Simulation summary

1. orthorhombic Cu2AuGe (Pmmn): DFT-r2SCAN theoretical density 11.59 g/cm3, formation energy with respect to competing phases 87 meV/atom, cohesive energy (E_coh) 3.72 eV/atom, DOS(EF) 0.26 per eV per atom
2. Fe7Sn (Im-3m), double counting: fixed, bands: pbesol, kelvin: 600: PBEsol+DMFT at 600 K with a fixed double counting, paramagnetic DMFT gap in the paramagnetic phase 0.0 eV, largest PM-state long-lived site magnetic moment along one axis calculated with DMFT 2.36 μ_B, max. local √⟨m_z²⟩ (DMFT) 2.64 μ_B
3. calcite-type FeBO3 (R-3c): r2SCAN+U maximum altermagnetic spin splitting 0.37 eV, mean altermagnetic band splitting 0.059 eV, E(lowest non-altermagnetic order) − E(lowest altermagnetic order) 38.2 meV per magnetic atom
4. trigonal MnAl2Te4 (P-3m1): r2SCAN+rVV10 theoretical density 4.83 g/cm3, formation energy with respect to competing phases 29 meV/atom, cohesive energy (E_coh) 3.52 eV/atom
5. orthorhombic NbAu7 (Pmmm): DFT-r2SCAN theoretical density 17.27 g/cm3, cohesive energy (E_coh) 3.81 eV/atom, DOS(EF) 0.424 per eV per atom
6. ZnO (P63/mmc): DFT-r2SCAN B0 188 GPa [expt.: ZnO (P63mc): bulk modulus 144.7 GPa (optical interferometry)]
7. monoclinic CrIrSi2 (P21/c): DFT-r2SCAN theoretical density 9.08 g/cm3, formation energy with respect to competing phases 59 meV/atom, cohesive energy (E_coh) 5.47 eV/atom, DOS(EF) 0.38 per eV per atom
8. orthorhombic YMg2O2(PO4) (Cmc21): r2SCAN+rVV10 E_form -3.11 eV/atom
9. NbWO4 (I41md): r2SCAN+U G 78 GPa, Young's modulus 210 GPa
10. orthorhombic Sc2TiO5 (Pmmn): r2SCAN+rVV10 theoretical density 3.66 g/cm3, cohesive energy (E_coh) 7.11 eV/atom
11. tetradymite Bi2Te2S: r2SCAN+D4 B0 28 GPa
12. orthorhombic ZrSiTe4 (Cmc21): r2SCAN+rVV10 volume 29.3 A^3/atom